| formula | space group | system | theory | result |
|---|---|---|---|---|
| MoZrPdSe6 | Cm | - | HSEsol | DOS near EF (about ±0.4 eV) 0.170 states/eV per atom |
| Rh5ScMg4 | P4/mmm | Al-on-Mg substitution (Al_Mg) (next to 5 Mg, 8 Rh and 1 Sc), on 1 of 16 sublattice sites | DFT (r2SCAN) | DOS near EF (about ±0.4 eV) 0.463 states/eV per atom |
| AuInSn | P63mc | - | DFT (PBEsol) | DOS near EF (about ±0.4 eV) 0.400 states/eV per atom |
| Ti2As | Pnma | Sn-on-As substitution (Sn_As), on 1 of 8 sublattice sites | hybrid DFT (HSE06) | DOS near EF (about ±0.4 eV) 0.600 states/eV per atom |
| NiNbTa | Fmmm | neutral Ta vacancy (V_Ta), simulation box of 36 atoms | DFT (PBEsol) | DOS near EF (about ±0.4 eV) 1.000 states/eV per atom |
| PdMg5 | P31m | neutral Mg antisite on the Pd site (Mg_Pd), simulation box of 72 atoms | DFT (PBEsol) | DOS near EF (about ±0.4 eV) 0.368 states/eV per atom |
| PdCo2Sc3 | P4/mmm | Zn-on-Co substitution (Zn_Co), on 1 of 8 sublattice sites | DFT (r2SCAN) | DOS near EF (about ±0.4 eV) 0.449 states/eV per atom; spin polarisation near the Fermi level 22.48 %; largest single-site spin moment (m_max) 1.337 μB |
| Zn4Au3MgBa2 | P-4m2 | neutral Au vacancy (V_Au) (4-fold site), simulation box of 30 atoms | DFT (r2SCAN) | DOS near EF (about ±0.4 eV) 0.529 states/eV per atom |